Computed values

With HSE06 hybrid DFT, we obtain for a Ge atom (bonded to 2 Si at 2.41 Å and 1 Ge at 2.58 Å; 2.1 Å from the defect's centre; 0.6 Å into the Si0.5Ge0.5 from the interface) at a Ge vacancy (charge 0; 2.1 Å into the Si0.5Ge0.5 from the interface) in a stack of pseudomorphic Si0.5Ge0.5/Si(001) (remark: one small model of the interface) a net charge on Ge from ground-state IAO population analysis of -0.07 e.
Calculations on a Ge atom (bonded to 3 Si at 2.39 to 2.72 Å and 1 Ge at 2.43 Å; 2.1 Å from the defect's centre; 7.7 Å into the Si0.75Ge0.25 from the other interface) at a Si vacancy (charge -2; 8.9 Å into the Si0.75Ge0.25 from the interface) in a stack of SiO2/Si0.75Ge0.25(001) strained to Si with HSE06 hybrid DFT (remark: one small model of the interface; the alloy is an ordered stand-in) yield a net charge on Ge from ground-state IAO population analysis of -0.17 e.